Computed values

We ran DFT (r2SCAN) on Al8MgCa3 (R3m, rhombohedral) and found that its ρλ figure of merit along the worst transport axis is 13.0 ×10⁻¹⁶ Ω m².